amorphous SiO2 with an orthorhombic Hf0.5Zr0.5O2(100) overlayer, Hf atom (bonded to 5 O at 1.97 to 2.09 Å; 3.8 Å from the defect's centre; 1.5 Å into the orthorhombic Hf0.5Zr0.5O2 from the interface) at an O vacancy with added N (charge +5; 1.0 Å into the amorphous SiO2 from the interface) in a stack
functional: r²SCAN ΔSCF on HSE06 geometries
remark: atoms' shifts narrowly missed their lab check; one small model of the interface; the alloy is an ordered stand-in; includes a wider rearrangement of the stack; atoms move off their sites; the passivant doesn't stay bonded at the defect; the frozen core made Hf's shifts 21% too large in test molecules
Hf 4f BE shift with respect to the mean line of pristine o-Hf0.5Zr0.5O2: 0.99 eV